Simulation summary

formula  symmetry  case  theory  mean atomic volume [Å3/atom]
Mo1 S1 Se3 W1  No. 11  at 1 GPa  r2SCAN+D3(BJ)  19.5